{"compound": "tetragonal ScPt₂Ni", "space_group": "I4/mmm, No. 139", "method": "DFT-LDA", "net spin moment [μB/atom]": 0.05}